With r²SCAN+rVV10, we obtain for the etch step CH3Cl(g) → CH3 (on 1 N) + Cl (on 1 Si), with the surface's N-Si parted (CH3Cl breaking its C-Cl bond) on pristine (10-10) facet of β-phase Si3N4 (1.32 nm² cell) (remark: charges from the smooth valence density) a Bader charge of the reacting N atom at the transition state of -2.09 e, a Bader charge of the reacting Si atom at the transition state of 3.06 e, a Bader charge of the reacting C atom at the transition state of -0.09 e and a Bader charge of the reacting Cl atom at the transition state of -0.58 e. Calculations on the reaction Ru(acac)2(CO)2 → Ru(acac)2(CO)* + CO (Ru(acac)2(CO)2 = bis(acetylacetonato)dicarbonylruthenium) on AlN(0001), with NH2 on three in four of the top Al atoms and NH3 on the rest (1.00 nm² cell) with r²SCAN+rVV10 (remark: the polar slab has an unscreened field) yield a Bader charge of the reacting N atom at the transition state of -1.53 e, a Bader charge of the reacting Ru atom at the transition state of 1.38 e and a Bader charge of the reacting C atom at the transition state of 1.19 e. Calculations on the reaction NMe2* → MeN=CH2* + H* (ligand's decomposition on a metal; following HNMe2 → NMe2* + H) on uncovered Mo(110) surface (1.12 nm² cell) with r²SCAN+rVV10 yield a Bader charge of the reacting N atom at the transition state of -1.18 e, a Bader charge of the reacting C atom at the transition state of 0.11 e and a Bader charge of the reacting H atom at the transition state of -0.18 e.